We ran rev-vdW-DF2 on Pt(CH$_2$CHCH$_2$)$_2$* on Pt(111) and found that its vibrational zero-point energy change accompanying adsorption is 0 eV, its Bader charge on the adsorbate (net) is 0.24 e, its work function shift on adsorption at 1 adsorbate per 1.29 nm² is -1.14 eV and its highest harmonic vibrational frequency of the adsorbate is 3093 cm-1.
When AlF$_3$ on the Al-terminated (110) surface of D0₂₃ ZrAl$_3$ is calculated with rev-vdW-DF2, the vibrational zero-point energy change accompanying adsorption is 0.01 eV, the Bader charge on the adsorbate (net) is -1.20 e, the work function shift on adsorption at 1 adsorbate per 1.47 nm² is 0.52 eV and the highest harmonic vibrational frequency of the adsorbate is 779 cm-1.